Simulation summary

crystal; case; theory; remark; d(Mo–N) of the new bond in the product [angstrom]
AlN(0001) with three NH2 and one NH3 per four surface Al atoms; reaction Mo(cht)(CO)3 → Mo(cht)(CO)2* + CO (Mo(cht)(CO)3 = tricarbonyl(cycloheptatriene)molybdenum), 1.00 nm² cell; r²SCAN+rVV10; the polar slab has an unscreened field; 2.53